With DFT (r2SCAN), we obtain for Ba4Se3Te in Pmmm (remark: doubtful) a mean electron effective mass of 0.41 electron masses.
With DFT (r2SCAN), we obtain for rock salt GaN in Fm-3m, No. 225 a density of 7.376 g/cm³, a mean distance to the nearest neighbour of 2.112 Å, a lattice constant a of 4.225 Å and a mean distance from the Ga site to its 6 nearest neighbours of 2.112 Å. In the lab, GaN (zincblende, wurtzite) shows a density of 6.1 g/cm³ (300 K).
Calculations on ZnLaNi2As2 in P-3m1, No. 164 (on the lattice of MgLaNi2As2) with DFT (r2SCAN) yield a resistivity times mean free path, ρλ (along c) of 17.49 10⁻¹⁶ Ω m².
Calculations on CaBeSbH in P3m1, No. 156 with DD-r²SCANH yield a theoretical smallest direct gap of 2.499 eV.
With DFT (LDA), we obtain for MgMoRh2 in P4/mmm, No. 123 a volume of 14.2 Å³ per atom.
Calculations on HfZrSi2As2 in P4mm with optPBE-vdW yield a volume of 18.3 Å³ per atom.
With BEEF-vdW, we obtain for Sb2OS2 in Cmc21, No. 36 a formation energy of -0.60 eV per atom.
With DFT (r2SCAN), we obtain for Zr2Cu3Si in R-3m, No. 166 (on the lattice of Zr2Rh3Si) a net magnetic moment of 0.36 μB per atom.
With WC, we obtain for Ag7Cu in Fmmm, No. 69 a volume of 16.3 Å³ per atom.
With PET-MAD-S 1.6 (machine-learned potential), we obtain for AgZn2AlSe2S2 in Fmm2, No. 42 a transverse speed of sound in a polycrystal of 2.280 km/s and an elastic Debye temperature of 271.9 K.
With MACE-MPA-0 (machine-learned potential), we obtain for Cd3Mg3Se5Te in P3m1, No. 156 a lowest optical phonon at the zone centre (negative if imaginary) of 22.98 cm⁻¹.
With BEEF-vdW, we obtain for Pb3SSe2 in C2/c, No. 15 a volume of 29.8 Å³ per atom.